SCAN+rVV10 run on Ge2CSi5 in I-4 finished: energy of mixing from Ge3Si5 and C3Si5 in the I-42m structure = 57.81 meV/atom